bare monoclinic HfO2(001), O atom (bonded to Ru, and to 2 Hf of the surface; one of 2 alike) of intact adsorbed RuO4, coverage 0.95 per nm²; HSE06 ΔSCF on r2SCAN+rVV10 geometries (remark: not checked against measurements; the surface is metastable, as it has a lower form; a bond of the surface opens); O 1s XPS chemical shift referenced to the O atom bonded to Ru in the free RuO4 molecule: -2.78 eV